dissociative electron attachment to gas-phase Ge(NH2)2 forming NH2⁻ and Ge(NH2) by r²SCAN-D4//ωB97X-D3(BJ) (remark: not checked against measurements) → 0 K thermochemical threshold energy 2.91 eV
InGaZnO4 (amorphous, quench rate = 3 K/ps), Ga atom (bonded to 5 O; 2.74 Å from the defect) at interstitial H (charge +1; as a hydroxyl; nearest metals In at 2.3 Å, Zn at 2.4 Å, Zn at 2.4 Å, Ga at 2.7 Å and In at 2.8 Å) by DFT-r2SCAN (remark: not checked against measurements; a learned potential made the glass; includes a lasting rearrangement of the glass; without the cell's charged background, about 0.2 eV higher per unit of positive charge; with the core hole its sign may differ) → initial-state chemical shift of the Ga 1s binding energy from its mean in the defect-free film 0.16 eV, initial-state ΔBE(Ga 1s) vs. the same atom without the defect 0.07 eV
EtI adsorbed on W(110), with half a layer of O in threefold hollows (2×1), intact molecule, surface coverage 0.88 nm^-2 by r²SCAN+rVV10 (remark: not checked against measurements) → adsorbate binding energy E_b (more negative = stronger binding) -0.95 eV
Ir(acac)3* decomposition to Ir(acac)2* and acac* over Ir(111), acac: acetylacetonate by rev-vdW-DF2 (remark: this method missed its lab check; the barrier may be far too high, as the path may not begin at the reactant's lowest pose; DFT didn't follow the whole path) → activation energy (E_a) relative to the adsorbed reactant state 1.40 eV, transition-state energy relative to the gas-phase reactant -0.82 eV
gaseous CoCl(CO)3, name: tricarbonylchlorocobalt by ωB97M-V//ωB97X-D3(BJ) (remark: a ground state's spin is unsure) → spin multiplicity of the ground state 3
Si46N32C26H28 model of a-SiCN:H at 21 at% H, reaction Si-H + H2O → Si-OH + H2 of one molecule with one Si-H bond, one typical 1.46 Å Si–H bond, bonded neighbours: 1 H and 3 N for the target Si, 1 Si for the outgoing H by r²SCAN on r²SCAN+rVV10 geometries (remark: the same calculation in r2SCAN+rVV10 missed its lab check on reaction energies; the glass is a bond-switching model; this glass's gap and easiest reactions may be those of defects) → reaction energy ΔE (from the isolated molecule and bare glass, byproduct released as gas, negative if favorable) -0.72 eV
GaN (wurtzite), Gd content 16.7% of cation sites, film orientation (0001), biaxial strain +2%, one Ga40Gd8N48 SQS, switching path: uniform, via layered hexagonal by DFT (LDA) (remark: not checked against measurements) → ferroelectric switching barrier 367.0 meV per formula unit, ΔE between final and initial polarization states, E_final − E_initial, with dopants kept on their original sites 2.2 meV per formula unit
the gas-phase reaction Hf(CH3O)(MeCp)2(CH3) + HOSiH2OSiH2OH → Hf(OSiH2OSiH2OH)(MeCp)2(CH3) + CH3OH, second reactant: a molecular model of a pair of neighbouring silanols; surface modeled: silica by ωB97M-V//ωB97X-D3(BJ) (remark: not checked against measurements; a proton relay through the neighboring OH wasn't searched, and can be far lower) → singlet TS enthalpy relative to isolated reactants (T = 298 K) -28.1 kJ mol⁻¹